First-principles data

compound & space group & system & theory & result \\
\hline
PtZnGe & #129 & - & r²SCAN & formation energy from the elements -0.35 eV atom⁻¹ \\
Li2PdH3 & Immm & - & r²SCAN & calculated density 3.74 g cm⁻³; total density of states (TDOS) at E$_F$ 0.122 per eV per atom \\
PdGa & #221 & - & r²SCAN & hyperbolic window width ΔE 0.00 eV; C* 10; CIE 1976 lightness (L*) 78; color coordinate a* 6; colour coordinate b* 7; plasma energy (minimum over polarisation directions) 7.51 eV \\
Sr2Y5As5 & I4/mmm & - & r2SCAN+rVV10 & calculated density 4.68 g cm⁻³; cohesive energy per atom 4.90 eV atom⁻¹ \\
KLiZn(N3)4 & I222 & - & HSE06, on the structure from r2SCAN, of the electrons alone, at long wavelengths & Δn (HSE06) 0.413; index of refraction calculated with HSE06 1.494 \\
cesium hexaiodoplatinate(IV) & #225 & temperature: 300, doping: 20 & a constant relaxation time in r2SCAN with spin-orbit coupling & constant-relaxation-time thermoelectric power for 10²⁰ electrons/cm³ at 300 K -105 μV K⁻¹; thermopower at 300 K for hole doping of 10²⁰ cm⁻³ within the constant scattering time approximation 191 μV K⁻¹ \\
Na4Si3B3O12Cl & P-43n & - & r2SCAN+rVV10 & net magnetic moment μ 0.00 μ_B/atom \\
Ti2PoO6 & P-31m & - & a calculation of effective masses (r2SCAN on HSE06's structure, without spin-orbit coupling) & lowest hole effective mass in any crystal direction 0.45 m_e; highest hole effective mass in any crystal direction 0.62 m_e; energy separation between the highest and second-highest valence bands at the VBM k-point 1.54 eV; closest approach in energy of the next band to the lowest conduction band in the vicinity of the CBM 0.39 eV; smallest energy separation to the next band among states near the valence band maximum 1.44 eV \\